First-principles data

Within r²SCAN, IrRuSe<sub>4</sub> (space group No. 62) is found to have a calculated smallest direct gap of 0.52 eV. MgVO2 (space group P21/c) was studied in HSE, where its calculated smallest direct gap equals 2.67 eV. cubic Sr2Si (space group Fm-3m) was studied in HSE, where its calculated smallest direct gap equals 0.77 eV. Within HSE, MnN<sub>2</sub>Sc (space group No. 14) is found to have a calculated smallest direct gap of 1.25 eV and a crystal density of 5.06 g/cm³. Within HSE, Se2Br2 (space group Aea2) is found to have a calculated smallest direct gap of 2.55 eV. SrLa2MoO7 (space group P21/c) was studied in HSE, where its calculated smallest direct gap equals 3.91 eV, its crystal density equals 6.09 g/cm³ and its formation energy with respect to competing phases equals 34 meV per atom. Within r2SCAN+U, La2Mo2O7 (space group I41/a) is found to have a calculated smallest direct gap of 1.17 eV. GaNbO4 (space group I41/a) was studied in HSE, where its calculated smallest direct gap equals 4.59 eV. As<sub>5</sub>In<sub>3</sub>O<sub>12</sub> (space group No. 217) was studied in HSE, where its calculated smallest direct gap equals 3.84 eV and its bandgap calculated with spin–orbit coupling (SOC) equals 3.84 eV. Within r2SCANh, FeO<sub>4</sub>P (space group No. 2) is found to have a calculated smallest direct gap of 3.63 eV and a crystal density of 3.21 g/cm³. In experiments on FeO4P (α, trigonal, P3121), the density is 3.05 g/cm³ (298 K, average of several determinations, X-ray crystal structure). MgO<sub>4</sub>SiV (space group No. 74) was studied in HSE, where its calculated smallest direct gap equals 4.08 eV, its crystal density equals 4.11 g/cm³ and its formation energy with respect to competing phases equals 33 meV per atom. Within HSE, AlO<sub>4</sub>V (space group No. 152) is found to have a calculated smallest direct gap of 5.28 eV. Within HSE, In<sub>4</sub>C<sub>4</sub>PH<sub>12</sub>ClF<sub>12</sub> (space group No. 160) is found to have a calculated smallest direct gap of 4.21 eV and a bandgap calculated with spin–orbit coupling (SOC) of 4.16 eV. Within HSE, RaTe<sub>3</sub> (space group No. 100) is found to have a calculated smallest direct gap of 1.35 eV and a bandgap calculated with spin–orbit coupling (SOC) of 1.27 eV. KNa13LaTcSi4O20 (space group P1) was studied in HSE, where its calculated smallest direct gap equals 1.81 eV and its bandgap calculated with spin–orbit coupling (SOC) equals 1.81 eV. Within HSE, CuFeVO5 (space group Pnma) is found to have a calculated smallest direct gap of 3.20 eV.